DFT results

r2SCAN+rVV10 gives orthorhombic Pca2₁ Hf<sub>0.5</sub>Zr<sub>0.5</sub>O<sub>2</sub> ((101) film, -1% epitaxial strain, one Hf<sub>16</sub>Zr<sub>16</sub>O<sub>64</sub> SQS supercell) a mean polar displacement of the anions from their fluorite sites of 0.295 Å.